DFT results

formula, space group, case, theory, remark, result, experiment
La3GaO6, Cmc21, (110) surface, the study of adsorption in HSE06+D4 (starting from r2SCAN's structures), -, adsorption energy ΔE_F calculated with HSE06+D4 0.551 eV, -
orthorhombic Ba₃ScBi₃, #64, Zn-for-Sc substitution (ZnSc), "r2SCAN+rVV10, against HSE06's band edges", -, "acceptor level position above E_v 0.24 eV; deepest defect transition level, from the nearer of the VBM and CBM 0.24 eV", -
orthorhombic Sr₂NiGe₃(111) slab, #69, "another cut, no spin", r²SCAN, -, surface energy per unit area 0.9 J m⁻², -
orthorhombic AgInTeS, #24, -, an optimally tuned hybrid with spin-orbit coupling, -, theoretical energy band gap 1.3 eV, -
triclinic Mn₃FeS₆, #1, -, r2SCAN+rVV10, -, average volume per atom 19 A^3/atom, -
tetragonal Pd₅TlP(001) slab, #123, -, r²SCAN, -, r²SCAN adsorption energy of H -0.44 eV; r²SCAN adsorption energy of S -0.91 eV; r2SCAN adsorption energy of H relative to that of S 0.47 eV, -
ullmannite-type BiIrSe(210) slab, -, -, r²SCAN, -, surface energy per unit area 1.0 J m⁻², -
LaWO4, P2/c, -, r2SCAN+U, -, ρ 7.80 g cm⁻³; energy above the convex hull of competing phases 48 meV/atom, -
tetragonal ZrPtGe₂, #129, -, r²SCAN, -, formation energy per atom -0.7 eV atom⁻¹, -
orthorhombic Ca₃TlBi₂, #71, -, r2SCAN+rVV10, -, average volume per atom 31 A^3/atom, -
orthorhombic LiGe₃Te₄, #38, -, r2SCAN+rVV10, -, net spin moment 0.0 μ_B/atom, -
α-tin monoxide, #129, no spin, r²SCAN, -, "theoretical smallest direct band-gap energy E_g,dir 2.36 eV", SnO (P4/nmm): smallest direct gap = 2.27 eV
tetragonal Co₂Ni, #139, -, r²SCAN, -, average formation energy E_f for a vacancy set 1.63 eV, -
rhombohedral RbLuSe₂, #166, -, "RPA on RPBE's orbitals, for r2SCAN's lowest face", -, surface formation energy calculated within the random-phase approximation (RPA) 0.42 J m⁻², -
Sc2SnC, P63/mmc, (10-11) surface, r²SCAN, -, surface energy per unit area 1.3 J m⁻², -
orthorhombic K₂Mg₃SiP₄, #21, -, HSE, -, lowest antisite pair formation energy -0.19 eV, -
trigonal In₂MoO₆, #150, -, r2SCAN+U+rVV10, -, K_0 167 GPa, -
orthorhombic YTa₂N₄, #62, -, r²SCAN, -, formation energy per atom -1.5 eV atom⁻¹, -
1T-MoS2, P-3m1, -, r2SCAN+rVV10, -, formation energy per atom -0.7 eV atom⁻¹, "MoS2 (P63/mmc): formation enthalpy = -276.1 kJ/mol (single crystal, 298 K)"
tetragonal HfTaC, #119, no spin, r²SCAN, -, theoretical energy band gap 0.0 eV, -
monoclinic OsW₇S₁₆, #8, -, HSE06+D3, -, ρ 8.20 g cm⁻³; energy above the convex hull of competing phases 104 meV/atom, -
MgMnGe, P4/nmm, (001) surface, r²SCAN, -, surface energy per unit area 0.8 J m⁻², -
inverse spinel nickel ferrite, #91, -, r2SCAN+U+rVV10, -, ρ 5.38 g cm⁻³; energy above the convex hull of competing phases -24 meV/atom, "NiFe2O4 (spinel, Fd-3m): density = 5.313 g/cm³"
tetragonal ordered Mg₀.₅Zn₀.₅Te(100) slab, #115, -, band alignment in G0W0 (on r2SCAN's bands), from the mean of two faces 0.3 eV apart, "G0W0 ionization potential 6.68 eV; EA (G0W0, most stable surface) 3.57 eV", -
CaPd7Se16O40, P-1, -, HSE06+D3, -, theoretical energy band gap 3.0 eV, -
monoclinic YSc₃O₆, #11, -, r²SCAN, -, K_0 182 GPa, -
orthorhombic Ag(C₅H₅N)(SCN), #19, -, r2SCAN+D4, -, shear modulus G 3 GPa; tensile modulus 7 GPa, -
orthorhombic ZnSnN2, Pna21, (210) surface, r2SCAN+rVV10, -, surface energy per unit area 1.9 J m⁻², -
Y2IrO6, P321, "neutral O vacancy, O-rich", r²SCAN, -, formation energy 2.7 eV, -
orthorhombic SrAg₂SiS₄, #23, -, r2SCAN+rVV10, -, ρ 4.43 g cm⁻³; energy above the convex hull of competing phases -14 meV/atom; E_coh 4.20 eV atom⁻¹, "SrAg2SiS4 (tetragonal, I-42m): density = 4.379 g/cm³ (X-ray density)"
orthorhombic gallium monoxide(121) slab, #44, -, r²SCAN, -, surface energy per unit area 1.1 J m⁻², -
Bi4Sb2S9, C2/c, Ta on Sb's site, the study of a defect in HSE06 (with r2SCAN+rVV10's lattice and size correction), -, "HSE06 donor ionization energy 0.57 eV; defect acceptor ionization energy E_A − E_V calculated with HSE06 1.43 eV; HSE06 trap depth of the deepest defect level, relative to the nearest band edge 0.57 eV", -